{"compound": "LaPdAl", "space_group": "Pnma", "method": "r2SCAN", "net moment [μB per atom]": 0.0}
{"compound": "TlAc2CuSe4", "space_group": "I-42d", "method": "r2SCAN+rVV10", "net moment [μB per atom]": 0.0}
{"compound": "ScAl3O6", "space_group": "R32, rhombohedral", "method": "r2SCAN", "net moment [μB per atom]": 0.0}
{"compound": "Eu2CrTaO6", "space_group": "Pn-3, cubic", "method": "r2SCAN+U", "net moment [μB per atom]": 1.1}
{"compound": "Tm3ScS6", "space_group": "R-3", "method": "r2SCAN", "remark": "4f moments left out", "net moment [μB per atom]": 0.0}
{"compound": "LiFe3O5", "space_group": "P21, monoclinic", "method": "r2SCAN", "net moment [μB per atom]": 0.0}
{"compound": "AlSb2Te2BrCl4", "space_group": "C2/c, monoclinic", "method": "r2SCAN+rVV10", "net moment [μB per atom]": 0.0}
{"compound": "KMnBr3", "space_group": "Pnma, orthorhombic", "method": "r2SCAN+rVV10", "net moment [μB per atom]": 0.0}
{"compound": "TaNb3O5", "space_group": "I-4m2, tetragonal", "method": "r2SCAN", "net moment [μB per atom]": 0.0}
{"compound": "U2Co3Al", "space_group": "P63/mmc", "method": "PBE", "net moment [μB per atom]": 0.1}
{"compound": "Ti2WSi6", "space_group": "C222", "method": "r2SCAN", "net moment [μB per atom]": 0.0}
{"compound": "TlYb2F6", "space_group": "I-42m", "method": "r2SCAN", "net moment [μB per atom]": 0.1}